crystal, space group, system, method, remark, emission peak if radiative (hole capture at charge -1) [eV]
ordered Hf₀.₅Zr₀.₅O₂, P1̄, "substitutional Sb impurity at the Hf site, chemically ordered alloy", r2SCAN with HSE06 band edges, such peaks were too low in GaN; this method missed its lab check on levels, 1.93